Computed values

- w-AlN, Tc_Al center, charge +2, spin 1, about C3v symmetry, nucleus: Tc with 4 N at 1.89 to 1.94 Å, part of the defect and with the most spin: HSE06 (remark: transition-metal guests' couplings missed their lab check; the orbital term is left out, and may be large) A_iso(⁹⁹Tc) -270 MHz, ⁹⁹Tc dipolar hyperfine constant b (A∥ = a + 2b) 25.7 MHz